Q: What does rev-vdW-DF2//r2SCAN+rVV10 give for N-covered Mo(100) at a coverage of 7.6 N atoms/nm², starting from the clean surface (0.79 nm² cell) (remark: r2SCAN+rVV10 missed its lab check on level shifts; r2SCAN+rVV10's magnetism here may be an artefact)?
A: The work function Φ is 3.93 eV and the ΔΦ relative to the unmodified surface is -0.43 eV.

Task: estimate the PBE0-D3(BJ) on r2SCAN+rVV10 geometries result for the reaction Si-O + HF → Si-F + H-O of one molecule with one Si-O bond in amorphous Hf2Si2O5N2 (at one 1.68 Å bond picked as typical, with the attacked Si bonded to 2 O and 2 N, and the leaving O to 1 Si and 2 Hf at angles of 92° and 127° to the bond) (remark: a learned potential made the glass; the highest of 2 saddles; the attacked bond doesn't fully break; a higher saddle may lie on the way).
Answer: calculated Γ-point band gap of the cell at the transition state 4.97 eV

Q: What does transition-state theory on ωB97M-V//r2SCAN+rVV10 give for MoO2Cl2 adsorbed on a full inhibitor layer of trichloro(propyl)silane (bound by Si(nPr)Cl3 + H* → SiC3H7Cl2* + HCl; 2.7 per nm²) on a-Al2O3 slab with 7.2 surface OH per nm² (1.11 nm² cell) (remark: not checked against measurements; one patch of a glass that a learned potential made; the slab has a lower form; with estimated vibrations)?
A: The Arrhenius desorption activation energy of the intact molecule at 400 °C is 0.61 eV, the log10 of the rate constant for non-dissociative desorption in s⁻¹ at 250 °C is 10.5, the log10 of the rate constant for non-dissociative desorption in s⁻¹ at 400 °C is 11.8 and the log10 of the rate constant for non-dissociative desorption in s⁻¹ at 550 °C is 12.7.

Task: estimate the rev-vdW-DF2 result for Mn_W with adjacent adsorbed H in monolayer 2H-WSe2 without substrate (remark: the same atoms are lower as another defect; not checked against measurements).
Answer: formation energy when neutral (from α-Mn, H2 gas and bcc W) 2.24 eV